Calculated properties

Within r2SCAN, the 4H-SiC/a-GaNbO4 interface (remark: a learned potential made the glass) is found to have a volumetric mass density of the gate dielectric of 4.200 g/cm³ and a gate dielectric optical permittivity ε_opt of 3.616.